Calculated properties

rev-vdW-DF2 predicts that Mg2PbGeO4 in Cm has a mean Pb-site bond distance (CN = 5) of 2.529 Å.